At the DD-RSH-CAM level, O in an interstitial position (O(i)) in Ge shows a shortest O–Ge bond length, q = 0 of 1.74 angstrom. At the hybrid DFT (HSE06) level, O incorporated on the Te sublattice (O(Te)) in alpha-GeTe in #160 (remark: this charge state isn't settled) shows a shortest O–Ge bond length, q = 0 of 1.85 angstrom, a displacement of O from the lattice site in charge state 0 of 0.85 angstrom, a shortest O–Ge bond length, q = -2 of 1.86 angstrom and a displacement of O from the lattice site in charge state -2 of 1.18 angstrom.